Simulation summary

According to r2SCAN+rVV10 on rev-vdW-DF2 geometries, an ordered monolayer of the phosphonic acid C18H39O3P (R-PO(OH)2 → RPO3H* + H*, R = octadecyl, H* on a surface anion) on clean (101̄0) facet of GaN (remark: this kind of calculation missed its lab check; at one density or more, protons moved, so the layer isn't quite the equation's product) has a most stable coverage by energy per molecule (among 2.43, 3.04 and 4.06) of 3.04 molecules/nm².

At the optB88-vdW on rev-vdW-DF2 geometries level, an ordered monolayer of the phosphonic acid C10H6F17O3P (R-PO(OH)2 → RPO3* + H2, R = 1H,1H,2H,2H-perfluorodecyl) on bare Rh(111) (remark: this kind of calculation missed its lab check) shows a most stable coverage by energy per molecule (among 2.3, 2.68 and 3.22) of 3.22 molecules/nm².

According to BEEF-vdW on rev-vdW-DF2 geometries, an ordered monolayer of the thiol C12H23F3S (R-SH → RS* + ½ H2, R = 12,12,12-trifluorododecyl) on clean nickel (111) surface (remark: this kind of calculation missed its lab check) has a most stable coverage by energy per molecule (among 3.21, 3.85 and 4.81) of 3.21 molecules/nm².

According to BEEF-vdW on rev-vdW-DF2 geometries, an ordered monolayer of the phosphonic acid C6H6F9O3P (R-PO(OH)2 → RPO3H* + ½ H2, R = 1H,1H,2H,2H-perfluorohexyl) on bare Pt(111) (remark: this kind of calculation missed its lab check) has a most stable coverage by energy per molecule (among 2.5, 3 and 3.75) of 3.75 molecules/nm².

At the rev-vdW-DF2 level, an ordered monolayer of the alcohol C10H5F17O (R-OH → RO* + ½ H2, R = 1H,1H,2H,2H-perfluorodecyl) on bare Ir(111) (remark: this kind of calculation missed its lab check) shows a most stable coverage by energy per molecule (among 2.24, 2.62 and 3.14) of 3.14 molecules/nm².

At the rev-vdW-DF2 level, an ordered monolayer of the amine C12H27N (R-NH2 → RNH2*, R = dodecyl) on bare RuAl(110) (remark: this kind of calculation missed its lab check; r2SCAN+rVV10's magnetism here may be an artefact) shows a most stable coverage by energy per molecule (among 3.19, 3.99 and 5.32) of 3.19 molecules/nm².

According to optB88-vdW on rev-vdW-DF2 geometries, an ordered monolayer of the sulfonic acid C4H10O3S (R-SO3H → RSO3* + H*, R = butyl, H* on a surface anion) on clean β-Ga₂O₃(010) (remark: this kind of calculation missed its lab check) has a most stable coverage by energy per molecule (among 1.46, 2.91 and 4.37) of 1.46 molecules/nm².

At the rev-vdW-DF2 level, an ordered monolayer of C6H6O (R-OH → RO* + ½ H2, R = phenyl) on clean aluminum (111) surface (remark: this kind of calculation missed its lab check) shows a most stable coverage by energy per molecule (among 3.63, 4.15 and 4.84) of 4.84 molecules/nm².

According to rev-vdW-DF2, an ordered monolayer of the phosphonic acid C2H7O3P (R-PO(OH)2 → RPO3H* + H*, R = ethyl, H* on a surface anion) on bare rutile TiO₂(110) (remark: this kind of calculation missed its lab check; sensitive to the slab's thickness; at one density or more, not every molecule is bonded to the surface; at one density or more, a proton has passed between the heads, so the equation gives their average form; at one density or more, protons moved, so the layer isn't quite the equation's product) has a most stable coverage by energy per molecule (among 2.61, 3.49 and 5.23) of 2.61 molecules/nm².

According to optB88-vdW on rev-vdW-DF2 geometries, an ordered monolayer of the phosphonic acid C6H6F9O3P (R-PO(OH)2 → RPO3H* + H*, R = 1H,1H,2H,2H-perfluorohexyl, H* on a surface anion) on clean (001) surface of monoclinic WO₃ (remark: this kind of calculation missed its lab check; at one density or more, protons moved, so the layer isn't quite the equation's product) has a surface coverage giving the lowest energy per molecule, out of 1.84 and 3.69 of 1.84 molecules/nm².

At the rev-vdW-DF2 level, an ordered monolayer of the alcohol C4H10O (R-OH → RO* + ½ H2, R = butyl) on clean gold (111) surface (remark: this kind of calculation missed its lab check; without the herringbone reconstruction) shows a most stable coverage by energy per molecule (among 3.92, 4.58 and 5.49) of 4.58 molecules/nm².

According to optB88-vdW on rev-vdW-DF2 geometries, an ordered monolayer of the amine C12H27N (R-NH2 → RNH2*, R = dodecyl) on bare RuO2(110) (remark: this kind of calculation missed its lab check; r2SCAN+rVV10's magnetism here may be an artefact; at one density or more, not every molecule is bonded to the surface; at one density or more, without spin, though the layer may be magnetic) has a most stable coverage by energy per molecule (among 2.55, 3.4 and 5.1) of 2.55 molecules/nm².

According to r2SCAN+rVV10 on rev-vdW-DF2 geometries, an ordered monolayer of the carboxylic acid C7H6O2 (R-COOH → RCOO* + ½ H2, R = phenyl) on bare NiAl(110) (remark: this kind of calculation missed its lab check) has a surface coverage giving the lowest energy per molecule, out of 3.46 and 4.33 of 4.33 molecules/nm².

At the optB88-vdW on rev-vdW-DF2 geometries level, an ordered monolayer of the aminosilane C10H17NSi (O-H* + R-SiMe2(NMe2) → O-SiMe2R* + HNMe2, R = phenyl) on hydroxylated wurtzite ZnO(0001), with 5.6 bridging OH per nm² (remark: this kind of calculation missed its lab check; the polar slab has an unscreened field; at one density or more, includes a rearrangement of the surface) shows a surface coverage giving the lowest energy per molecule, out of 2.22 and 2.77 of 2.22 molecules/nm².

According to rev-vdW-DF2, an ordered monolayer of the alcohol C10H5F17O (R-OH → RO* + ½ H2, R = 1H,1H,2H,2H-perfluorodecyl) on clean copper (111) surface (remark: this kind of calculation missed its lab check) has a most stable coverage by energy per molecule (among 2.6, 3.04 and 3.64) of 3.04 molecules/nm².